Computed values

At the DFT-HSE06 level, an O vacancy near the interface of monoclinic HfO₂(001) on amorphous SiO₂ (m-HfO₂, 5.9 Å from interface 1, 3×Hf coordination) (remark: one site in one model; this method missed its lab check) shows a Fermi level above the monoclinic HfO₂ VBM at which charge states -1 and -2 have equal formation energy of 5.56 eV, an ε(-1/-2) below the conduction band minimum of monoclinic HfO₂ of 0.12 eV, a thermodynamic transition level ε(-1/-2) relative to the valence band maximum of amorphous SiO₂ of 6.12 eV and a separation between the amorphous SiO₂ conduction-band edge and the -1/-2 trap level, E_C − E_t of 1.35 eV.